Simulation summary

Compound & Space group & Case & Theory & Remark & Result \\
\hline
rock-salt CsCl & Fm-3m & Ba substituting for Cs, 1 in 16 & r²SCAN+rVV10 & doubtful: it includes the strain energy of another functional's geometry & substitutional energy 0.66 eV \\
ordered Ga$_{0.75}$Al$_{0.25}$N & No. 156 & Se$_{\mathrm{N}}$ (site 1 of 4), 1 in 16 & GGA-PBEsol & - & a-axis length 3.214 Å; cell length c 10.51 Å; average distance from the impurity site to the 4 nearest atoms 2.333 Å; relative change in volume per atom 5.496 % \\
rutile GeO2 & P42/mnm & (110) surface, 15.9 Å film & r²SCAN & - & electron affinity 6.45 eV \\
LaCu$_{2}$(11$\bar{2}$0) slab & No. 191 & 10.7 Å film & GGA-PBE & - & density of states within about 0.2 eV of the Fermi energy 0.838 states/eV per atom \\
TaWMo$_{2}$ & No. 35 & - & r²SCAN & - & lowest q = 0 optical phonon frequency ν$_{opt}$ (minus sign if imaginary) 102.2 cm-1 \\
Al2GaPAs2 & P1 & - & GGA-PBE & - & mean atomic volume 22.8 Å3/atom \\
ordered Sn$_{0.25}$Ge$_{0.75}$ & No. 31 & - & LDA & - & computed energy gap between occupied and unoccupied states 0.000 eV \\
VPBr & No. 186 & - & LDA & - & net magnetization 0.00 μB/atom \\
YSc$_{2}$AlN$_{4}$ & No. 10 & V$_{\mathrm{N}}^{×}$ (next to 1 Al, 3 Sc and 2 Y), 32-atom cell, from the pure elements & LDA & - & E$_{f}$ 3.73 eV \\
InGaAlP3 & C2221 & - & LDA & - & computed maximum gap around the Fermi energy 1.444 eV; computed energy gap between occupied and unoccupied states 1.444 eV \\
ordered Sb$_{2}$S$_{1.5}$Se$_{1.5}$ & No. 26 & freestanding sheet, 2 layers & PBE0@PBE & doubtful & VBM depth below vacuum 5.69 eV \\
TiAg(110) slab & No. 129 & 8.0 Å film & LDA & - & E$_{surf}$ 1.99 J/m^2 \\